r2SCAN+rVV10//rev-vdW-DF2 gives the reaction CHOH* → HCO* + H* on Rh(100) (remark: the same calculation in rev-vdW-DF2 missed its lab check; further bonds break past the saddle) a forward activation barrier from the adsorbed reactant of 0.58 eV.